Computed values

[r2SCAN] tetragonal Ag₄TeO₅(100) surface in I4/m, 12.4 Å thick: specific surface energy = 0.99 J m⁻²
[HISS] Y4CuIn in P21/m: mean density of states in a window of roughly ±0.4 eV centred on EF = 0.556 states/eV per atom
[HSE06] orthorhombic intermetallic Ca₂IrPtSn₄ in Amm2: atomic volume = 22.4 Å3/atom
[r2SCAN+SOC] hexagonal scandium rhodium aluminum silicide Sc₃RhAl₃Si₂ in P6̄2m, tin replacing aluminum (Sn(Al)), substituted fraction x = 1/9 (remark: doubtful: it includes the strain energy of another functional's geometry): substitution energy = 1.11 eV
[LDA] Ag3Sn in I4/mmm, Zn substituting for Ag (site 1 of 2), 1 in 24 (remark: doubtful: it includes the strain energy of another functional's geometry): substitution energy = 0.30 eV
[BEEF-vdW] tetragonal In₄GeS₃(100) surface in I4/mmm, 11.2 Å thick: workfunction = 4.41 eV
[r2SCAN] monoclinic Al₆N₄PSb in Cm, neutral vacancy on the aluminum sublattice (V(Al)) (site 2 of 6), 24-atom supercell, referenced to the pure elements: ΔEf = 1.58 eV
[PBEsol+DMFT] TaCr3S8 in R-3m: largest long-lived d-shell local moment in the paramagnetic state = 2.677 μB, largest instantaneous d-shell magnetic moment = 3.024 μB
[PET-OMat-S (machine-learned potential)] tetragonal PbTiO3 in P4mm, Ru substituting for Pb, 1 in 8 (remark: doubtful: it relaxed to a cell whose proportions differ from the given one's by over 8%): substitution energy = 3.16 eV
[TASK] rhombohedral Ra₂AsI in R3̄m, neutral native iodine interstitial (Iᵢ), 28-atom supercell: calculated largest energy gap near the Fermi level = 1.818 eV, calculated highest occupied to lowest unoccupied eigenvalue gap = 0.817 eV
[HSE06+D3(BJ)] orthorhombic vanadium oxide V₃O₇ in Pmmn, neutral vacancy on the oxygen sublattice (v(O)) (site 2 of 3), 40-atom supercell (remark: doubtful): calculated largest energy gap near the Fermi level = 1.189 eV, M_tot per cell = 6 μB, largest atomic spin magnetic moment = 1.009 μB
[r2SCAN] orthorhombic lutetium telluride Lu₂Te₃(010) surface in Fddd, 11.9 Å thick: specific surface energy = 0.40 J m⁻²
[MACE-MPA-0 (machine-learned potential)] orthorhombic magnesium arsenide MgAs₂ in Pna2₁: elastic-constant Debye temperature TD = 225.4 K
[r2SCAN] orthorhombic magnesium copper oxide MgCu₂O₄ in Imma, neutral vacancy on the magnesium sublattice (V(Mg)), 28-atom supercell: average outward displacement of the defect's nearest neighbors = 0.053 Å, largest displacement magnitude among host-lattice atoms = 0.211 Å
[HSE03] tetragonal intermetallic Hf₂AgCu in P4mm, zinc replacing silver (Zn(Ag)), substituted fraction x = 1/8: mean density of states in a window of roughly ±0.4 eV centred on EF = 0.441 states/eV per atom
[PBEsol+DMFT] CsAgRuBr5Cl in P1: largest long-lived d-shell local moment in the paramagnetic state = 1.722 μB, largest instantaneous d-shell magnetic moment = 2.121 μB
[HSE06] tetragonal magnesium cadmium mercury telluride Mg₂CdHgTe₄ in I4̄, bismuth replacing tellurium (Bi(Te)), substituted fraction x = 1/16 (remark: doubtful): calculated largest energy gap near the Fermi level = 1.142 eV, M_tot per cell = 1 μB, largest atomic spin magnetic moment = 0.288 μB
[PBEsol] Hf10Pd5Pt in Cm, far pair: mean density of states in a window of roughly ±0.4 eV centred on EF = 0.763 states/eV per atom, pair association energy (negative favors association) = 0.010 eV
[r2SCAN] hexagonal barium palladium oxide BaPdO₃(101̄0) surface in P6₃mc, 4.9 Å thick: ionisation energy = 3.66 eV
[r2SCAN] monoclinic chromium manganese gold nitride CrMn₂AuN in P2, arsenic replacing gold (As(Au)), substituted fraction x = 1/6 (remark: doubtful): substitution energy = 0.56 eV
[PBEsol] monoclinic barium strontium aluminum arsenide Ba₂SrAl₂As₄(010) surface in C2/m, 4.2 Å thick: calculated direct band gap = 1.260 eV
[r2SCAN+SOC] trigonal titanium tantalum aluminum carbide TiTa₅Al₂C₄ in P3m1, hafnium replacing titanium (Hf(Ti)), substituted fraction x = 1/4: mean density of states in a window of roughly ±0.4 eV centred on EF = 0.274 states/eV per atom
[rVV10] rhombohedral lanthanum lead iodide La₂PbI₂ in R3̄m, neutral iodine-on-lead antisite (I(Pb)), 35-atom supercell, referenced to the pure elements: ΔEf = -1.41 eV
[r2SCAN+SOC] tetragonal strontium zinc aluminum silicide SrZn₂AlSi in I4mm, neutral vacancy on the silicon sublattice (V(Si)), 25-atom supercell, referenced to the pure elements: ΔEf = 1.89 eV